First-principles data

At the HSE06 level, ScCuSSe (P3m1, trigonal) shows a mean electron effective mass of 0.89 m_e. At the PBEsol level, Li2BaSnTe2Se2 (Fmm2, orthorhombic) shows a lowest optical phonon at the zone centre (negative if imaginary) of 48.19 cm⁻¹. According to r2SCAN, NaInGa2S4 (I4/m) has a density of 3.553 g/cm³, a mean distance to the nearest neighbour of 2.467 Å, a lattice constant a of 7.823 Å, a lattice constant c of 6.192 Å, a mean distance from In to its 6 nearest neighbours of 3.105 Å and a mean distance from Na to its 6 nearest neighbours of 2.913 Å. According to r2SCAN, Mo2Ru4AgAl (R-3m) (on the lattice of Mo2Ru4CuAl) has a density of states within about 0.2 eV of the Fermi level of 0.287 states/eV per atom. According to HSE06, Cu2InCoSe4 (I-42m) has a formation energy of -0.5 eV/atom. According to PBEsol, CsNaLa2O4 (P-6m2) (remark: doubtful) has a hole mass (harmonic mean over directions) of 2.016 m_e. At the PBEsol level, GaAlNP (Pmc21) (at 9 GPa) shows a volume of 14 Å³/atom. At the HSE06 level, LaMg (Cmcm, orthorhombic) (at the lattice parameters of LaIn) (remark: without LO-TO splitting) shows a highest zone-center phonon frequency of 267 cm-1. According to HSE06, RbK2I3 (P-3m1, trigonal) has a formation energy of -1.7 eV/atom. At the MS-B86bl level, CdRhNiIn (F-43m) shows a volume of 16 Å³/atom. According to PBEsol, Ca2Ga2O5 (Ima2, orthorhombic) has a formation energy of -2.5 eV/atom. According to LDA, AgCNS (C2/c, monoclinic) (sheared by +3% between the [010] and [100] axes) has an energy relative to the unstrained cell of 1.168 meV/atom and a shear stress of 0.784 GPa. According to r2SCAN, BaPdH2 (R-3m, rhombohedral) has a formation energy of -0.6 eV/atom. According to HSE06, CdSiF6 (R-3, rhombohedral) has a mean electron effective mass of 0.60 m_e. At the rVV10 level, PtZr2S3Se3 (P3m1, trigonal) (remark: without LO-TO splitting) shows a highest zone-center phonon frequency of 310 cm-1. According to PET-MAD-S 1.6 (machine-learned potential), VMoSi3Ge (Cm, monoclinic) (+4.5% (100) biaxial strain) has a volume of 14 Å³/atom.